Calculated properties

At the rev-vdW-DF2 level, NO(ads) on Ir(211) (remark: this method missed its lab check on binding energies) shows a Gibbs free energy change on adsorption (harmonic) at 200 °C and 10 Pa of -1.74 eV, a Gibbs free energy change on adsorption (harmonic) at 300 °C and 10 Pa of -1.50 eV and a Gibbs free energy change on adsorption (harmonic) at 400 °C and 10 Pa of -1.27 eV.